Computed values

h-boron nitride, B vacancy (VB), net spin 1 μB at charge 0 and 2 μB at charge -1 / HISS (remark: may be a broken-symmetry spin state; such values missed their lab check) / emission width at 0 K (electron capture at charge 0) 0.52 eV / emission width at 0 K (hole capture at charge -1) 0.52 eV
zinc-blende ZnS, vanadium substituting for Zn, net spin 2 μB at charge +1 and 3 μB at charge 0 / DD-r²SCAN (remark: such values missed their lab check) / emission width at 0 K (electron capture at charge +1) 0.28 eV / emission width at 0 K (hole capture at charge 0) 0.28 eV
wurtzite aluminium nitride (space group P63mc), vanadium substituting for Al, net spin 0 μB at charge +2 and 1 μB at charge +1 / DD-r²SCAN (remark: such values missed their lab check) / emission width at 0 K (electron capture at charge +2) 0.66 eV / emission width at 0 K (hole capture at charge +1) 0.63 eV
hexagonal gallium mononitride, P–Ga complex (P_N–Ga_i), net spin 1 μB at charge +2 and 0 μB at charge +1 / DFT (r2SCAN) (remark: one charge is never the lowest (negative U); such values missed their lab check) / emission width at 0 K (hole capture at charge +1) 0.36 eV
sapphire (aluminum(III) oxide), In substituting for Al (InAl), net spin 1 μB at charge -1 and 0 μB at charge -2 / HISS (remark: one charge is never the lowest (negative U); such values missed their lab check) / emission width at 0 K (hole capture at charge -2) 0.70 eV
rutile tin(IV) oxide (space group P42/mnm), Rh substituting for Sn (RhSn), net spin 1 μB at charge 0 and 0 μB at charge -1 / DD-r²SCAN (remark: such values missed their lab check) / emission width at 0 K (hole capture at charge -1) 0.52 eV
3C-carborundum (space group F-43m), Si self-interstitial (Si_i), net spin 1 μB at charge +1 and 0 μB at charge 0 / HISS (remark: one charge is never the lowest (negative U); such values missed their lab check) / emission width at 0 K (electron capture at charge +1) 0.36 eV / emission width at 0 K (hole capture at charge 0) 0.40 eV
HfO2 (space group Pca21), C on O's site, on the O site with 4 Hf neighbours at a mean 2.18 Å, net spin 0 μB at charge +2 and 1 μB at charge +1, in a metastable form at charge +2 / HISS (remark: such values missed their lab check) / emission width at 0 K (electron capture at charge +2) 0.57 eV / emission width at 0 K (hole capture at charge +1) 0.56 eV
tetragonal strontium titanium trioxide (space group I4/mcm), Hg substituting for Ti (HgTi), net spin 0 μB at charge +2 and 1 μB at charge +1 / DD-r²SCAN (remark: one charge is never the lowest (negative U); depends on the cell's size; may include a distortion of the host itself; such values missed their lab check) / emission width at 0 K (electron capture at charge +2) 0.66 eV
baddeleyite (zirconium(IV) oxide), Ni substituting for Zr (NiZr), net spin 2 μB at charge +2 and 1 μB at charge +1, in a metastable form at charge +1 / HISS (remark: the same atoms are lower as another defect; such values missed their lab check) / emission width at 0 K (electron capture at charge +2) 0.58 eV
tetragonal germanium(IV) oxide, Tc substituting for Ge (TcGe), net spin 3 μB at charge 0 and 2 μB at charge -1 / DFT (r2SCAN) (remark: one charge would lose its carrier to a band; such values missed their lab check) / emission width at 0 K (hole capture at charge -1) 0.53 eV
bixbyite diindium trioxide, Os substituting for In (OsIn), on the In site with 6 O neighbours at a mean 2.18 Å, net spin 3 μB at charge +2 and 2 μB at charge +1 / hybrid DFT (HSE06) (remark: the host also self-traps holes; such values missed their lab check) / emission width at 0 K (hole capture at charge +1) 0.46 eV